Simulation summary

Within DFT (PBEsol), Fe diffusion along the Σ7 (321)[-111] symmetric tilt grain boundary in fcc Al (remark: the same calculation in r2SCAN missed its lab check; metastable, as the host can rebuild around the defect) is found to have an energy difference between the substitutional Fe–vacancy pair on Al sites and the most stable state of Fe there of 0.63 eV.